Calculated properties

## monoclinic Mg3Zn4O7 (C2), neutral Mg monovacancy (site 2 of 2), 28-atom cell, chemical potentials of the pure elements
PBEsol results
energy of formation: 8.2 eV

## monoclinic Pt3Sn4 (C2/m), (001)-oriented surface, thickness t = 16.2 Å
HSE06 results
work function Φ: 4.5 eV

## monoclinic Ti2Nb4N3 (Cm)
rev-vdW-DF2 results
DOS near EF (about ±0.4 eV): 0.432 states/eV per atom

## hexagonal Hf3Co2Au3 (P-62m), Pt replacing Au, 1 out of 9
SOGGA results
DOS near EF (about ±0.4 eV): 0.639 states/eV per atom

## CaCu8Zn4 (C2/m), Hg substituting for Zn, 1 in 8
HSE06 results
substitutional energy: 0.5 eV

## tetragonal SrMgAu5 (I-4m2), (100)-oriented surface, thickness t = 10.7 Å
mBEEF results
remark: doubtful: it includes the strain energy of another functional's geometry
E_surf: 0.8 J m-2

## tetragonal RhAg3Zn4 (P4/mmm)
HISS results
DOS near EF (about ±0.2 eV): 0.199 states/eV per atom

## tetragonal AuAsO4 (I-4)
HSEsol+SOC results
calculated energy gap: 3.7 eV